First-principles data

gamma-LiBO₂ (ion: Li, by: vacancy, directions: 1) was studied in a learned potential (on structures that it relaxed and DFT didn't), where its diffusion barrier of lithium vacancies along the easiest route, computed with a machine-learning force field (MLFF) equals 0.28 eV.
Within a learned potential (on structures that it relaxed and DFT didn't), LiFe₂F₆ [Cmmm] (ion: Li, by: vacancy, directions: 1) is found to have a diffusion barrier of lithium vacancies along the easiest route, computed with a machine-learning force field (MLFF) of 0.52 eV.
Within a learned potential (on structures that it relaxed and DFT didn't), Li4SnS4 [P42/nmc] (ion: Li, by: vacancy, directions: 1) is found to have a diffusion barrier of lithium vacancies along the easiest route, computed with a machine-learning force field (MLFF) of 0.37 eV.
LiLaSiO₄ [I4̄] (ion: Li, by: vacancy, directions: 1) was studied in a learned potential (on structures that it relaxed and DFT didn't), where its diffusion barrier of lithium vacancies along the easiest route, computed with a machine-learning force field (MLFF) equals 2.65 eV.
Li₂YScO₄ [P2/c] (ion: Li, by: vacancy, directions: 1) was studied in a learned potential (on structures that it relaxed and DFT didn't), where its diffusion barrier of lithium vacancies along the easiest route, computed with a machine-learning force field (MLFF) equals 0.62 eV.